{"compound": "alpha-cristobalite SiO2 (101) surface carrying 4.9 × 10¹⁴ single silanols/cm²", "system": "band of the torsion of OH bonded to Si (one mode per cell) at the reacting site before the step Hf-O-H* + GaMe3 → Hf-O-GaMe2* + CH4 (earlier: HfCl4 binds at O-H and loses Cl as HCl, then H2O replaces the grafted group's Cl with OH, releasing HCl (three times)), supercell cross-section 1.6 nm²", "method": "r2SCAN+rVV10", "share of the named motion in the band [%]": 76}